We ran DFT-HSE06 on Mn on Ga's site in wurtzite GaN in P63mc (charge -1, spin 5/2, about C3v symmetry, nucleus: Ga with 4 N at 1.91 to 1.97 Å, 3.18 Å from the atom with the most spin, mean of 3 alike) and found that its nuclear quadrupole coupling constant (NQCC) of gallium-69 is -12.5 MHz, its electric field gradient asymmetry parameter is 0.18, its site spin magnetisation (Voronoi-cell integration) is 0.008 electrons, its spin-up minus spin-down s occupation in the atom's PAW sphere is 0.002 electrons, its p contribution to the site's PAW-sphere spin magnetisation is 0.003 electrons and its integrated d spin density inside the atomic PAW sphere is 0.002 electrons.